DFT results

PrCoGa (space group Pnma) by r²SCAN -> net magnetisation without the 4f contribution 0.00 μB per formula unit
Rb3Ho3US8 (space group R-3m) by r2SCAN+rVV10 -> net magnetisation without the 4f contribution 0.00 μB per formula unit
Ho5Sb3 (space group P63/mcm) by r2SCAN+rVV10 -> net magnetisation without the 4f contribution 0.81 μB per formula unit, non-4f contribution to the magnetisation 0.044 T, percentage spin polarisation at E_F without 4f moments -12
Ba4Sm2Cu2O9 (space group P-4n2) by r²SCAN -> net magnetisation without the 4f contribution 0.00 μB per formula unit
BaHoFe2O5 (space group Pmma) by r2SCAN+U -> net magnetisation without the 4f contribution 0.00 μB per formula unit
BaNd2FeS5 (space group I4/mcm) by r²SCAN -> net magnetisation without the 4f contribution 0.00 μB per formula unit
Nd3Os2O10 (space group C2/m) by r²SCAN -> net magnetisation without the 4f contribution 0.00 μB per formula unit
Tm3Sb (space group P42/n) by r2SCAN+rVV10 -> net magnetisation without the 4f contribution 0.69 μB per formula unit, non-4f contribution to the magnetisation 0.072 T, percentage spin polarisation at E_F without 4f moments -3
Nd3OsO7 (space group Cmcm) by r²SCAN -> net magnetisation without the 4f contribution 0.00 μB per formula unit
SmCo(SeO3)2Cl (space group P-1) by r2SCAN+U -> net magnetisation without the 4f contribution 0.00 μB per formula unit
TmMn4Al8 (space group I4/mmm) by r²SCAN -> net magnetisation without the 4f contribution 0.00 μB per formula unit
NdYCl3 (space group C2/m) by r2SCAN+rVV10 -> net magnetisation without the 4f contribution 0.00 μB per formula unit
ErCoGe (space group Pnma) by r²SCAN -> net magnetisation without the 4f contribution 0.00 μB per formula unit
Rb2PmPuTe4 (space group P2/m) by r2SCAN+rVV10 -> net magnetisation without the 4f contribution 0.00 μB per formula unit
NdFe2Ge2 (space group I4/mmm) by r²SCAN -> net magnetisation without the 4f contribution 5.36 μB per formula unit, non-4f contribution to the magnetisation 0.71 T, percentage spin polarisation at E_F without 4f moments -28
K2ErPuTe4 (space group P2/m) by r2SCAN+rVV10 -> net magnetisation without the 4f contribution 0.00 μB per formula unit
orthoferrite SmFeO3 (space group Pnma) by r2SCAN+U -> net magnetisation without the 4f contribution 0.00 μB per formula unit